Simulation summary

OH-terminated α-cristobalite SiO2(101) bearing 4.9 single Si–OH groups per square nanometer, C atom (in a molecule with no bond to the surface; bonded to 2 H, O and C; one of 2 alike) of intact adsorbed ethylene glycol, surface coverage 0.61 nm⁻² by r2SCAN ΔSCF on r2SCAN+rVV10 geometries (remark: not checked against measurements) => core-level C 1s binding-energy shift (relative to C bonded to 2 H, O and C in gaseous glycol, a mean over 2 such atoms) 0.14 eV, initial-state part of the C 1s shift (relative to C bonded to 2 H, O and C in gaseous glycol, a mean over 2 such atoms) 0.93 eV, final-state (screening) part of the C 1s shift (relative to C bonded to 2 H, O and C in gaseous glycol, a mean over 2 such atoms) -0.79 eV
adsorbate-free Ir(111), C atom (bonded to 2 H, N and C; one of 2 alike) of intact adsorbed HNEt2, surface coverage 0.98 nm⁻² by RPBE ΔSCF on r2SCAN+rVV10 geometries (remark: not checked against measurements) => core-level C 1s binding-energy shift (relative to C bonded to 2 H, N and C in gaseous HNEt2, after adding the adsorbate-free surface's work function) -0.46 eV
bare amorphous Al2O3, C atom (bonded to 3 H and In; one of 2 alike) of intact adsorbed InMe3, coverage 0.90 per nm² by HSE06 ΔSCF on r2SCAN+rVV10 geometries (remark: not checked against measurements; one small patch, and a learned potential made the glass; partly dissociated, with a bond stretched by over 18%; at best metastable, as a reacted form is lower) => shift in carbon 1s binding energy from that of carbon bonded to 3 H and In in trimethylindium vapour 0.24 eV
adsorbate-free Mo(110), C atom (bonded to 2 H and 2 C) of intact adsorbed CpH, surface coverage 0.89 nm⁻² by PBEsol ΔSCF on r2SCAN+rVV10 geometries (remark: not checked against measurements) => core-level C 1s binding-energy shift (relative to C bonded to 2 H and 2 C in gaseous CpH, after adding the adsorbate-free surface's work function) -1.39 eV